Simulation summary

| formula | symmetry | case | method | remark | lowest resonance frequency in phonon scattering from the phase shifts, including broad resonances [THz] |
|---|---|---|---|---|---|
| ZnInGaO4 | R3m | Sb on Ga's site, ordered model, charge +2 | r2SCAN + T-matrix | not checked against measurements; the defect's scattering is probably a little low; a charged defect's resonance can depend on the cell's size; the real, disordered material conducts heat much less well | 4.1 |
| 4H-silicon carbide | - | Ir_C, 4H polytype, quasi-cubic (k) C site, charge -1, Ir relaxed off the site | PBEsol (partly with r2SCAN force constants) + T-matrix | not checked against measurements; the defect's scattering is probably a little low; a charged defect's resonance can depend on the cell's size; from a small supercell, whose images affect the defect strongly | 3.3 |
| zinc-blende boron nitride | - | Zr_B, charge +1 | r2SCAN + T-matrix | not checked against measurements; the defect's scattering is probably a little low; a charged defect's resonance can depend on the cell's size | 4.6 |
| carbon | Fd-3m | O_i, neutral | HSE06 (partly with r2SCAN force constants) + T-matrix | not checked against measurements; from a small supercell, whose images affect the defect strongly | 4.0 |